crystal & system & theory & remark & result \\
\hline
reaction Rh(acac)(cod)* → Rh(cod)* + acac* on Rh(111) precovered with 7.6 O per nm² & 1.57 nm² cell, acac: acetylacetonate, cod: 1,5-cyclooctadiene & rev-vdW-DF2 & this method missed its lab check on clean surfaces' barriers; the layer has a lower arrangement that the search missed; the layer rearranges into a higher form than its reference, and a lower one may exist; the search may have missed a lower arrangement of the layer & energy of the activated complex relative to the reactant in the gas phase -0.70 eV \\
reaction Ir(EtCp)(chd)* → Ir(chd)* + (EtCp)* on Ir(211) precovered with 7.7 NH per nm² & 1.82 nm² cell, chd: 1,3-cyclohexadiene & rev-vdW-DF2 & this method missed its lab check on clean surfaces' barriers & energy of the activated complex relative to the reactant in the gas phase -1.53 eV \\
formation of 2 N* from surface-bound N$_{2}$ on the (321) facet of Mo with NH already adsorbed at an areal density of 12.6 nm⁻² & 1.11 nm² cell & optB88-vdW//rev-vdW-DF2 & the same calculation in rev-vdW-DF2 missed its lab check on clean surfaces' barriers; the barrier may be too high, as the path starts above the reactants' lowest state; the layer rearranges into a higher form than its reference, and a lower one may exist; any barrier to entering the layer is left out & energy of the activated complex relative to the reactant in the gas phase 0.20 eV \\
the reaction Al(CH3)2Cl* → Al(CH3)Cl* + CH3* on Al/Ir-terminated IrAl(110) precovered with 7.8 CH3 per nm² & 1.02 nm² cell & RPBE//rev-vdW-DF2 & the barrier may be too high, as the path starts above the reactants' lowest state; a structure isn't fully relaxed & energy of the activated complex relative to the reactant in the gas phase 3.49 eV \\
the reaction Al(EtCp)Cl2* → AlCl2* + (EtCp)* on Al/Ru-terminated RuAl(110) & - & rev-vdW-DF2 & this method missed its lab check & energy of the activated complex relative to the reactant in the gas phase -3.07 eV \\
reaction Ru(acac)2(CO)2* → Ru(acac)2(CO)* + CO* on Ru(10-15) precovered with 5.9 CO per nm² & 1.69 nm² cell, acac: acetylacetonate & r2SCAN+rVV10//rev-vdW-DF2 & the same calculation in rev-vdW-DF2 missed its lab check on clean surfaces' barriers; any barrier to entering the layer is left out & energy of the activated complex relative to the reactant in the gas phase -3.79 eV \\
SiCl$_{3}$–Cl bond-breaking step SiCl$_{4}$* → SiCl$_{3}$* + Cl* on Si-terminated NiSi$_{2}$(111) with 5.2 CH$_{2}$CHCH$_{2}$ nm⁻² preadsorbed & 1.15 nm² cell & r2SCAN+rVV10//rev-vdW-DF2 & the same calculation in rev-vdW-DF2 missed its lab check on clean surfaces' barriers; the layer has a lower arrangement that the search missed; the surface itself rearranges; the search may have missed a lower arrangement of the layer; the barrier may be too low, as DFT didn't follow the whole path & energy of the activated complex relative to the reactant in the gas phase 1.94 eV \\
H transfer to the surface (AlH(CH$_{3}$)$_{2}$* → Al(CH$_{3}$)$_{2}$* + H*) on the Al-terminated Al$_{3}$Ti(110) slab with a preadsorbed Cl layer of 10.0 atoms nm⁻² & 1.4 nm² cell & rev-vdW-DF2 & this method missed its lab check on clean surfaces' barriers; the layer has a lower arrangement that the search missed; the barrier may be far too high, as the path may not begin at the reactant's lowest pose; the saddle has no imaginary mode on a rigid slab; the surface itself rearranges; may include a further rebuilding of the surface; any barrier to entering the layer is left out & energy of the activated complex relative to the reactant in the gas phase -0.96 eV \\
reaction Si3H8* → SiH3SiH2SiH2* + H* on Si-terminated MnP-type RhSi(011) (axes b < a < c) precovered with 4.4 PF3 per nm² & 1.58 nm² cell & optB88-vdW//rev-vdW-DF2 & the same calculation in rev-vdW-DF2 missed its lab check on clean surfaces' barriers; the saddle has no imaginary mode on a rigid slab; any barrier to entering the layer is left out & energy of the activated complex relative to the reactant in the gas phase -0.41 eV \\
scission of SiH$_{3}$N(CH$_{3}$)$_{2}$* into N(CH$_{3}$)$_{2}$* and SiH$_{3}$* on Si-terminated MoSi$_{2}$ (112) in its tetragonal form, precovered with 5.6 I atoms per nm² & 1.24 nm² cell & RPBE//rev-vdW-DF2 & the surface itself rearranges; the layer rearranges into a higher form than its reference, and a lower one may exist; the search may have missed a lower arrangement of the layer & energy of the activated complex relative to the reactant in the gas phase 3.18 eV; transition-state destabilization relative to the clean surface, both energies referenced to the gas (positive = less stable) 2.99 eV \\
Si$_{2}$H$_{6}$* dissociation to 2 SiH$_{3}$* on NiSi(111) (mixed Ni/Si termination) with a PF$_{3}$ coverage of 2.6 nm⁻² & 1.16 nm² cell & optB88-vdW//rev-vdW-DF2 & the same calculation in rev-vdW-DF2 missed its lab check on clean surfaces' barriers; the surface itself rearranges; the layer rearranges into a higher form than its reference, and a lower one may exist; any barrier to entering the layer is left out & energy of the activated complex relative to the reactant in the gas phase 0.35 eV \\
Ta(CH$_{3}$)$_{3}$Cl–Cl bond-breaking step Ta(CH$_{3}$)$_{3}$Cl$_{2}$* → Ta(CH$_{3}$)$_{3}$Cl* + Cl* on Si-terminated TaSi$_{2}$(10$\bar{1}$2) with 6.5 CH$_{3}$ nm⁻² preadsorbed & 1.53 nm² cell & rev-vdW-DF2 & this method missed its lab check on clean surfaces' barriers; the saddle has no imaginary mode on a rigid slab; the surface itself rearranges; the layer rearranges into a higher form than its reference, and a lower one may exist & energy of the activated complex relative to the reactant in the gas phase 1.33 eV \\
the reaction Ni(dmap)2* → Ni(dmap)* + dmap* on Al/Ni-terminated NiAl(110) precovered with 11.0 H per nm² & 1.64 nm² cell, dmap: 1-dimethylamino-2-propoxide & rev-vdW-DF2 & this method missed its lab check on clean surfaces' barriers; the barrier may be far too high, as the path may not begin at the reactant's lowest pose; the saddle has no imaginary mode on a rigid slab; the surface itself rearranges; a lower path may have been missed; any barrier to entering the layer is left out; DFT didn't follow the whole path & energy of the activated complex relative to the reactant in the gas phase -1.30 eV \\
the reaction Ti(N(CH3)2)2Cl2* → Ti(N(CH3)2)Cl2* + N(CH3)2* on Si-terminated C54-TiSi2(111) precovered with 3.7 N(CH3)2 per nm² & 1.36 nm² cell & RPBE//rev-vdW-DF2 & the barrier may be too high, as the path starts above the reactants' lowest state; the layer rearranges into a higher form than its reference, and a lower one may exist & energy of the activated complex relative to the reactant in the gas phase 5.03 eV \\